{"compound": "N dangling bond (backed by two Si) with added H near the interface of nitrided SiO2 on Si(110)", "system": "0.2 Å on the silicon side of interface no. 2", "method": "r²SCAN", "remark": "one site in one model; shallow levels aren't counted; a lower structure may be missing", "stable charge across the gap of Si [e]": 0.00}